DFT results

crystal  space group  system  theory  remark  result
Mn2Al2Si  P-3m1  -  GGA-PBEsol  without LO-TO splitting  highest zone-center phonon 401 cm⁻¹
rhombohedral Mn₂S₃ (manganese(III) sulfide)  R3̄c  -1% biaxial strain in the (0001) plane  HSE  -  magnetic moment 0.00 μB per atom